DFT results

formula, symmetry, case, functional, remark, result
MgHg2Te3, Cc, -, strained cells' stresses (r2SCAN+rVV10), -, "longitudinal modulus, as AMSET was given it 58 GPa"
wurtzite magnesium telluride, -, -, r2SCAN+rVV10, -, "mean linear thermal expansion at 300 K in the full quasi-harmonic approximation by r2SCAN 5.3 10⁻⁶/K; share of the positive part of the expansion at 300 K that modes with a negative Grüneisen parameter cancel, by r2SCAN 45 %; adiabatic warming under pressure at 300 K by r2SCAN with dispersion forces 3.98 K/GPa"
Ge2Te3, C2/m, temperature: 300, Boltzmann equation in r2SCAN+rVV10, -, "mean lattice thermal conductivity at 300 K by the Boltzmann equation in r2SCAN 0.56 W/(m K); lattice thermal conductivity in its worst direction at 300 K by the Boltzmann equation in r2SCAN 0.33 W/(m K); ratio of the lattice thermal conductivity in r2SCAN with dispersion forces at 300 K in the best direction to that in the worst 2.03; mean width of the phonons, as a share of their frequency, in r2SCAN with dispersion forces at 300 K 2.8 %; share of the lattice thermal conductivity that is tunnelling between modes at 300 K by the Boltzmann equation in r2SCAN 12.54 %"
Sr3Pt3Si, C2/m, -, "r2SCAN, for the best-conducting or the mean polarisation", above a zero of ε1 at 0.36 eV that is too damped to count, energy of the lowest plasmon for the best-conducting or the mean polarisation 11.73 eV
Co2NbSn, Fm-3m, -, r²SCAN, -, formation energy -0.13 eV per atom
Mg2HgTe3, Cc, -, DD-RSH-CAM with spin-orbit coupling, -, calculated band gap 2.21 eV
BiGaSe3, P21/m, -, r²SCAN, -, net magnetic moment 0.00 μB per atom
Ba2IrSiO6, Fm-3m, -, "Meep, on r2SCAN", -, wire-grid extinction ratio at 248 nm 10.0 dB; wire-grid transmittance at 248 nm 67 %
Sc3As2S, Immm, -, r²SCAN, -, net magnetic moment 0.00 μB per atom
CuGeAsS, R3m, -, HSE, -, calculated band gap 0.45 eV
ZrPtSn, F-43m, -, DD-r2SCANH with spin-orbit coupling, -, calculated band gap 1.27 eV
SrGe2O5, C2/c, -, r²SCAN, -, formation energy -2.21 eV per atom
HfTi4N4, I4/m, -, "the Boltzmann equation for a metal (on r2SCAN's electron-phonon coupling, with PBEsol's spin-orbit correction)", -, "mean free path of electrons at 300 K in r2SCAN, with any correction for spin-orbit coupling 3.2 nm; phonon-limited resistivity at 300 K in r2SCAN, with any correction for spin-orbit coupling 42.88 μΩ cm; resistivity at 300 K of a square wire 8 nm wide in r2SCAN, with any correction for spin-orbit coupling 49.8 μΩ cm; Drude lifetime of the electrons at 300 K 6.84 fs; ratio of the highest to the lowest resistivity by direction in r2SCAN, with any correction for spin-orbit coupling 1.21; phonon-limited resistivity at 300 K along the best direction in r2SCAN, with any correction for spin-orbit coupling 37.89 μΩ cm"
CsLaCdTe3, Cmcm, -, HSE, -, calculated least direct gap 2.45 eV
Pr12Ni6Zn, Im-3, -, "r2SCAN, from the optical spectrum", -, plasma energy of the free electrons 2.17 eV
Ta2Cr3Si, P63/mmc, "(11-23) surface, no spin", r²SCAN, -, surface energy 3.50 J/m²